Crystal; System; Method; Remark; Result
monoclinic (P21/c) HfO2 with Sr on 3.12% of the cation sites and compensating vacancies on 1.56% of the O sites; clamped to the polar phase's (111) plane at -2% biaxial strain, in its own lowest orientation, one quasi-random Hf31SrO63 cell; HSE06 on r2SCAN+rVV10 geometries; "not checked against measurements; the monoclinic phase is strongly distorted"; calculated band gap Eg (counting any defect levels) 5.6 eV
Ta/N co-doped ZrO2 (antipolar o-phase, Pbca, 12.5% Ta on cation sites, 6.25% N on anion sites); unstressed, disorder represented by a single Zr28Ta4O60N4 quasirandom cell; r2SCAN; not checked against measurements; calculated band gap Eg (counting any defect levels) 3.2 eV
monoclinic (P21/c) ZrO2 with Er on 6.25% of the cation sites and compensating vacancies on 1.56% of the O sites; clamped to the polar phase's (001) plane at -2% biaxial strain, in its own lowest orientation, one quasi-random Zr30Er2O63 cell; HSE06 on r2SCAN+rVV10 geometries; "not checked against measurements; 4f levels left out"; calculated band gap Eg (counting any defect levels) 5.2 eV
layered hexagonal (held flat) GaN with Sc on 41.7% of the cation sites; stress-free, one quasi-random Ga28Sc20N48 cell; r2SCAN+rVV10; the same calculation in HSE06 missed its lab check; calculated band gap Eg (counting any defect levels) 2.1 eV
nonpolar orthorhombic Pbcn polymorph of HfO2 at cation fractions of 6.25% In and 6.25% Ta; unstressed, disorder represented by a single Hf28In2Ta2O64 quasirandom cell; r2SCAN+rVV10; not checked against measurements; calculated band gap Eg (counting any defect levels) 4.8 eV
zinc blende GaN with Yb on 16.7% of the cation sites; stress-free, one quasi-random Ga40Yb8N48 cell; HSE06 on r2SCAN+rVV10 geometries; "this method missed its lab check; 4f levels left out"; calculated band gap Eg (counting any defect levels) 3.2 eV
rutile TiO2 with 2 Al for Ti and 1 O vacancy in 8 formula units; lowest arrangement found, (001) film at 0% biaxial strain, space group Cm; LDA; not checked against measurements; calculated band gap Eg 2.1 eV
perovskite SrTiO3 with 1 Sr replaced by Ba in a supercell of 4 formula units; (110)-oriented film under +2% biaxial strain, space group Pm; HSE06 on r2SCAN+rVV10 geometries; "not checked against measurements; for one orientation of the dopants"; calculated band gap Eg 3.6 eV
LaAlO3 perovskite; Imma-symmetry film with +3% equibiaxial strain in the (001) plane; DD-PBE0 on r2SCAN+rVV10 geometries; not checked against measurements; calculated band gap Eg 5.2 eV
non-polar orthorhombic (Pbcn) HfO2 with uncompensated vacancies on 6.25% of the O sites; supercell of Hf32O60, σij = 0 for all components; r2SCAN+rVV10; not checked against measurements; calculated band gap Eg (counting any defect levels) 0.7 eV
2D SnTe (monolayer, SnS prototype); under -2% uniaxial strain along the zigzag direction, armchair lattice constant fixed, relaxed from a polar initial structure; HSE06 on r2SCAN+rVV10 geometries; not checked against measurements; calculated band gap Eg 0.8 eV
orthorhombic (oIII, Pca2_1) Hf0.5Zr0.5O2 with 3.12% of its oxygen sites left vacant without charge compensation; (001) film, 0% biaxial strain, one Hf16Zr16O62 SQS; HSE06 on r2SCAN+rVV10 geometries; not checked against measurements; calculated band gap Eg (counting any defect levels) 2.4 eV
perovskite SrTiO3 with 1 Ti replaced by Ge in a supercell of 8 formula units; R-3 symmetry, under stress-free conditions; DD-PBE0 on r2SCAN+rVV10 geometries; "not checked against measurements; its symmetry isn't settled"; calculated band gap Eg 3.5 eV
180° domain wall on (100) in polar orthorhombic (Pca21) HfO2; with the tetragonal pattern reversed and the polar layers in register, strained across the polar axis by 0% along a and +1.5% along b; r2SCAN+rVV10; not checked against measurements; "calculated band gap Eg (of a single domain, on the supercell's k-mesh) 5.0 eV; calculated band gap Eg (with the walls, on the supercell's k-mesh) 4.9 eV; upward shift of the valence band top from its single-domain position -0.03 eV; conduction band edge relative to a single domain's -0.05 eV"
polar orthorhombic HfO2 (space group 29) with a cation-site Ce fraction of 6.25%; zero stress, single Hf30Ce2O64 SQS, homogeneous polarization switching via the tetragonal phase; HSE06 on r2SCAN+rVV10 geometries; -; calculated band gap Eg (at the transition state) 4.2 eV
wurtzite Ga0.75Sc0.25N doped with 2.08% Y on the cation sites; cell relaxed to zero stress, single Ga35Sc12YN48 SQS, lowest-energy polarization inversion path found with no imposed uniformity, 48 f.u.; HSE06 on r2SCAN+rVV10 geometries; -; calculated band gap Eg (at the transition state) 3.2 eV
HfO2:Ba (3.12 cat%) in the monoclinic P21/c phase with compensating V_O on 1.56% of sites; εxx = εyy = 0% referred to the polar phase's (111) plane, this phase's own lowest-energy orientation, one SQS realization, Hf31BaO63; PBEsol; "not checked against measurements; the monoclinic phase is strongly distorted"; calculated band gap Eg (counting any defect levels) 3.9 eV
Sc-substituted polar orthorhombic Hf0.5Zr0.5O2 with Sc on 6.25% of cation sites and 1.56% of the O sites vacant to compensate it; (111) thin film, in-plane biaxial strain -2%, one Hf15Zr15Sc2O63 quasirandom supercell, homogeneous ferroelectric switching along the Pbcm path in which O²⁻ penetrates the cation planes; HSE06 on r2SCAN+rVV10 geometries; -; calculated band gap Eg (at the transition state) 4.8 eV
wurtzite Zn0.67Mg0.33O doped with Ce (2.08% of cation sites), charge-compensated by cation vacancies (2.08% of cation sites); unstressed, disorder represented by a single Zn30Mg16CeO48 quasirandom cell; r2SCAN+rVV10; the same calculation in HSE06 missed its lab check; calculated band gap Eg (counting any defect levels) 1.5 eV
Y-Ta co-doped m-ZrO2 (P21/c), 3.12 cat% Y and 3.12 cat% Ta; unstressed, disorder represented by a single Zr30YTaO64 quasirandom cell; PBEsol; not checked against measurements; calculated band gap Eg (counting any defect levels) 3.5 eV
polar orthorhombic (Pca21) ZrO2 with Nb on 3.12% of the cation sites and N on 1.56% of the anion sites; stress-free, one quasi-random Zr31NbO63N cell, lowest unconstrained path found for polarization reversal in 32 formula units; HSE06 on r2SCAN+rVV10 geometries; -; calculated band gap Eg (at the transition state) 4.8 eV
wurtzite ZnO doped with 50% Mg on the cation sites; (0001) film, 0% biaxial strain, one Zn24Mg24O48 SQS; r2SCAN+rVV10; the same calculation in HSE06 missed its lab check; calculated band gap Eg (counting any defect levels) 2.4 eV
wz-GaN:Ca,Nb with 33.3% Ca and 16.7% Nb as percentages of all cation sites; unstressed, disorder represented by a single Ga24Ca16Nb8N48 quasirandom cell; r2SCAN; the same calculation in HSE06 missed its lab check; calculated band gap Eg (counting any defect levels) 1.3 eV
Mg-doped layered hexagonal ZnO (33.3% of cation sites, layers held flat); unstressed, disorder represented by a single Zn32Mg16O48 quasirandom cell; r2SCAN; the same calculation in HSE06 missed its lab check; calculated band gap Eg (counting any defect levels) 1.9 eV